{"compound": "Sr-Pt-Li compound Sr2PtLi", "space_group": "#160", "system": "with the lattice vectors of Sr2PtZn", "method": "DFT-r2SCAN", "density of states within about 0.2 eV of the Fermi level [states/eV per atom]": 0.631}
{"compound": "Nb3Cr2", "space_group": "I4/mmm", "method": "DFT-r2SCAN", "volume [Å³ per atom]": 15.3}
{"compound": "HgCu2GeSeTe3", "space_group": "#8", "method": "vdW-DF3-opt1", "density of states within about 0.2 eV of the Fermi level [states/eV per atom]": 0.085}
{"compound": "indium tantalum niobium oxide (In2TaNbO8)", "space_group": "#3", "system": "-2.4% (010) biaxial strain", "method": "DFT-PBEsol", "lattice constant a [Å]": 4.729, "lattice constant b [Å]": 5.959, "lattice constant c [Å]": 5.035, "density [g/cm³]": 7.393, "mean distance to the nearest neighbour [Å]": 1.950, "shortest distance from Ta to its first shell of neighbours [Å]": 1.896}
{"compound": "strontium cadmium platinum oxide (Sr3CdPtO6)", "space_group": "#167", "method": "DFT-r2SCAN", "remark": "doubtful: it includes the strain energy of another functional's geometry", "formation energy [eV per atom]": -2.23}
{"compound": "lithium calcium silver phosphide (LiCa2AgP2)", "space_group": "#187", "method": "AM05", "bulk modulus [GPa]": 61}
{"compound": "Al2Co4Si3Ge", "space_group": "#8", "system": "under 15 GPa pressure", "method": "DFT (LDA)", "density of states within about 0.2 eV of the Fermi level [states/eV per atom]": 0.271}
{"compound": "plumbic oxide", "space_group": "#141", "system": "+3% (100) biaxial strain", "method": "LAK", "density of states within about 0.2 eV of the Fermi level [states/eV per atom]": 0.629}
{"compound": "ordered SnSe0.5Te0.5", "system": "sheet, both in-plane lattice constants changed by +1.2%", "method": "DFT-r2SCAN", "energy relative to the unstrained cell [meV/atom]": 1.997, "mean in-plane stress, positive in tension [N/m]": 1.037}
{"compound": "Sc3CuAu", "space_group": "P2/m", "method": "DFT-HSE06", "volume [Å³ per atom]": 21.1}
{"compound": "CoNaC4O4", "space_group": "#119", "method": "DFT-PBEsol", "theoretical smallest direct gap [eV]": 3.789}
{"compound": "Nb-Pt compound Nb5Pt2", "space_group": "#139", "method": "MACE-MPA-0 (machine-learned potential)", "bulk modulus [GPa]": 193}
{"compound": "C22H18N2O2S4", "space_group": "#14", "method": "DSH", "theoretical band gap [eV]": 3.16}
{"compound": "C20H8Cl4N2", "space_group": "P21/c", "system": "at 2 GPa", "method": "r2SCAN+D3(BJ)", "remark": "without LO-TO splitting", "highest zone-center phonon frequency [cm⁻¹]": 3248}
{"compound": "Hg2Mg4STe5", "space_group": "#156", "system": "under 1 GPa pressure", "method": "DFT-HSE06", "volume [Å³ per atom]": 25.1}
{"compound": "Al7As4Sb3", "space_group": "#146", "system": "+1.6% [0001] uniaxial strain", "method": "DFT (LDA)", "mean electron effective mass [electron masses]": 0.35}